DFT results

BaCaHf2O6 (Pmm2), under 6 GPa
functional: LDA
calculated bandgap energy: 3.8 eV